According to r2SCAN+rVV10, Si(111) with one H on every top Si atom after H→I exchange of 0.9 per nm² (1.15 nm² cell) (remark: from a provisional projection) has a mean ICOHP per I-Si bond, added I with 1 Si neighbors of -5.14 eV and a mean BO(I–Si) by ICOBI, added I bonded to 1 Si of 0.91.